First-principles data

formula	case	method	remark	lower bound on the uptake rate on W(110) relative to that on Si2N2O at 350 °C, as log10	upper limit of the common logarithm of the uptake rate on W(110) divided by that on Si2N2O, 350 °C
bare W(110) versus amorphous Si2N2O with 1.7 NH2, 3.4 OH and 3.4 NH per nm²	initial uptake of tetrakis(dimethylamido)hafnium after the inhibitor aniline (100 Pa; a full layer wherever it stays), precursor at 10 Pa	transition-state theory on r2SCAN+rVV10 (no better than guessing on published processes)	this method missed its lab check on sticking probabilities; first steps on ideal surfaces, not a film's selectivity; one patch of a glass that a learned potential made; the limits are for a further step that takes 1 s or no time; the slab has a lower form; this approach missed its lab check on selectivity; uptake on W(110) is rough	-4.0	-3